Calculated properties

| formula | system | functional | remark | unrelaxed removal energy of neutral Br (all atoms fixed) [eV] |
|---|---|---|---|---|
| reconstructed clean monoclinic HfO2(001) after O → 2 Br replacement at a density of 2.8 per nm² | recoil ejection of Br from the surface, Br recoil perpendicular to and away from the surface, outermost site, 1 Br–Hf surface bond, cell area 1.06 nm², 0 K | HSE06 on r2SCAN geometries | not checked against measurements | 4.90 |